Computed values

We ran MS2 on Sr4Cu4TeSSe4 (space group P-1) (remark: doubtful: it includes the strain energy of another functional's geometry) and found that its enthalpy of formation is -1.13 eV atom⁻¹.
When SnAgZr (space group P6̄2m, No. 189) is calculated with N12 (remark: doubtful), the electronic density of states near the Fermi level (within about 0.2 eV) is 0.612 states/eV per atom.
When BeLi₂SiTe₄ (space group P1, No. 1) is calculated with HSE06 hybrid DFT, the calculated E_gap is 1.19 eV.
When Al₅Ti₂ (space group R3̄m, No. 166) is calculated with MACE-MPA-0 (machine-learned potential), the enthalpy of formation is -0.07 eV atom⁻¹.
We ran MS0 on Tl₂K₃Br₅ (space group I4/mmm, No. 139) and found that its m_e* is 0.41 m_e.
When AgCuZnSiSe4 (space group I-4) is calculated with PBEsol+D3(BJ) (remark: doubtful: the gap is so narrow that the bands may be inverted), the harmonic average of the effective mass of holes over crystal directions is 0.150 m_e.
When NiTa₇ (space group I4/mmm, No. 139) (lattice fixed to that of V₇Ni) is calculated with PBEsol+DMFT, the largest screened d-shell local moment in the paramagnetic phase is 0.013 Bohr magnetons, the maximum instantaneous local moment of a d shell is 1.071 Bohr magnetons and the quasi-particle mass in units of the bare band mass is 1.021.
We ran PET-MAD-S 1.6 (machine-learned potential) on Pt₂Fe₂Zr₄SbAs₃ (space group C2, No. 5) ((100)-plane biaxial strain: -1.5%) and found that its cell volume per atom is 18.4 Å3/atom.
We ran DFT-LDA on Cu₃Ta₂ (space group P4/nmm, No. 129) and found that its cell volume per atom is 13.6 Å3/atom.
When GaMgF₅ (space group P1̄, No. 2) is calculated with v2-sregTM, the calculated E_gap is 4.68 eV.
When PtBaK₂O₄ (space group I4̄m2, No. 119) is calculated with DFT (PBEsol) (remark: doubtful: a missing or small moment may come from starting with too little spin, or none), the enthalpy of formation is -1.49 eV atom⁻¹.
We ran rev-vdW-DF2 on Sb3InTe6 (space group R-3m) (R-3m order with 0% unlike pairs) and found that its enthalpy of formation is -0.16 eV atom⁻¹.